First-principles data

compound & space group & system & functional & remark & A_iso(²⁹Si) [MHz] & anisotropic ²⁹Si hyperfine constant b (A∥ = a + 2b) [MHz] \\
\hline
4H-SiC & - & (Cl_{C} + Ga_{Si}) complex, 4H polytype, charge +1, spin 1/2, on the hexagonal site of C and the hexagonal site of Si, about Cs symmetry, nucleus: Si with 4 C at 1.89 to 1.91 Å and 1 Si at 2.63 Å, 2.63 Å from the atom with the most spin & PBEsol on HSE06 geometries & the isotropic part lacks core polarization & 2.80 & -1.34 \\
Si-I & - & (C_{Si} + Te_{Si}) complex, charge +1, spin 1/2, about C3v symmetry, nucleus: Si with 4 Si at 2.35 to 2.36 Å, 8.29 Å from the atom with the most spin, mean of 3 alike & DD-PBE0 on HSE06 geometries & sensitive to the k-mesh; the isotropic part lacks core polarization & -5.23 & -0.37 \\
alpha-quartz SiO2 & - & (S_{O} + V_{O}) complex, charge +1, spin 1/2, about C1 symmetry, nucleus: Si with 3 O at 1.61 to 1.62 Å and 1 S at 2.10 Å, 3.45 Å from the atom with the most spin & PBEsol on HSE06 geometries & this charge is never the stable one; the isotropic part lacks core polarization & -36.0 & -2.23 \\
HfSiO4 & I4_1/amd, #141 & V_{Si} defect, charge +2, spin 2, about Cs symmetry, nucleus: Si with 5 O at 1.65 to 1.86 Å, part of the defect, 3.28 Å from the atom with the most spin & HSE06 & a lower, rearranged state exists; the state is in doubt; the isotropic part lacks core polarization & 10.2 & -0.13 \\
beta-Si3N4 & P6_3/m, #176 & (Si_{N} + Ti_{Si}) complex, charge 0, spin 1/2, on the N site with 3 Si at a mean 1.73 Å, about Cs symmetry, nucleus: Si with 4 N at 1.72 to 1.73 Å, 3.53 Å from the atom with the most spin, mean of 2 alike & HSE06 & the isotropic part lacks core polarization & -13.1 & -0.64 \\
cubic GaAs & - & (Si_{As} + V_{As}) complex, charge +1, spin 1/2, about Cs symmetry, nucleus: Si with 4 Ga at 2.35 to 2.42 Å, part of the defect, 6.15 Å from the atom with the most spin & DD-PBE0 on HSE06 geometries & this charge is never the stable one; the isotropic part lacks core polarization & 1.08 & -0.17 \\
zinc blende SiGe & - & Co_{i} defect, an ordered alloy, charge 0, spin 3/2, about Td symmetry, nucleus: Si with 4 Ge at 2.40 Å, 4.61 Å from the atom with the most spin, mean of 12 alike & HSE06 & the isotropic part lacks core polarization & -3.15 & -0.50 \\
monoclinic HfO2 & - & (La_{Hf} + Si_{Hf}) complex, charge 0, spin 1/2, about C1 symmetry, nucleus: Si with 5 O at 1.67 to 1.84 Å, part of the defect, 2.99 Å from the atom with the most spin & r2SCAN on HSE06 geometries & a lower, rearranged state exists; the isotropic part lacks core polarization & 17.4 & -0.30 \\
ZrSiO4 & I41/amd & vacancy of O next to a vacancy of O, charge -3, spin 1/2, about C1 symmetry, nucleus: Si with 4 O at 1.59 to 1.64 Å, 3.21 Å from the atom with the most spin & PBEsol on HSE06 geometries & the isotropic part lacks core polarization & -17.7 & -1.18 \\